Computed values

According to r2SCAN meta-GGA, Sb₅(PO₄)₆ (space group No. 1) has an electrons per atom (filled shells, Sb 5s) of 1.4, a band centre from the valence band top (filled shells, Sb 5s) of -7.48 eV, an electrons per atom (filled shells, Sb 5p) of 1.3, a band centre from the valence band top (filled shells, Sb 5p) of -6.41 eV, an electrons per atom (filled shells, P 3p) of 1.0 and a band centre from the valence band top (filled shells, P 3p) of -6.86 eV. According to r2SCAN meta-GGA, calcium indium sulfide (Ca₂InS₄) (space group No. 2) has an electrons per atom (filled shells, In 5s) of 0.9, a band centre from the valence band top (filled shells, In 5s) of -6.52 eV, an electrons per atom (filled shells, In 5p) of 1.5, an electrons per atom (filled shells, S 3p) of 5.0 and a band centre from the valence band top (filled shells, S 3p) of -2.29 eV. At the r2SCAN meta-GGA level, lanthanum manganese iridium silicide (La₂MnIr₄Si₃) (space group No. 115) shows an electrons per atom (filled shells, La 5d) of 2.2, a band centre from the Fermi level (filled shells, La 5d) of -3.05 eV, an electrons per atom (filled shells, La 4f) of 0.2, a band centre from the Fermi level (filled shells, La 4f) of -2.26 eV, an electrons per atom (filled shells, Mn 3d) of 5.6 and a band centre from the Fermi level (filled shells, Mn 3d) of -2.95 eV. At the r2SCAN meta-GGA level, LiHf(CO3)(PO4) (space group Pmn21) shows an electrons per atom (filled shells, Hf 5d) of 1.7, a band centre from the valence band top (filled shells, Hf 5d) of -4.01 eV, an electrons per atom (filled shells, C 2p) of 1.4, a band centre from the valence band top (filled shells, C 2p) of -5.49 eV, an electrons per atom (filled shells, P 3p) of 1.0 and a band centre from the valence band top (filled shells, P 3p) of -5.37 eV.